First-principles data

formula & case & method & remark & isotropic ⁷³Ge hyperfine coupling a [MHz] & axial ⁷³Ge hyperfine coupling b (A∥ = a + 2b) [MHz] \\
\hline
rutile GeO$_{2}$ & substitutional Y on the Ge site, charge +1, spin 1, about C2v symmetry, nucleus: Ge with 6 O at 1.83 to 1.98 Å, 1.98 Å from the atom with the most spin, mean of 2 alike & PBEsol on HSE06 geometries & not a gapped ground state in this method; the isotropic part lacks core polarization & 3.49 & 0.06 \\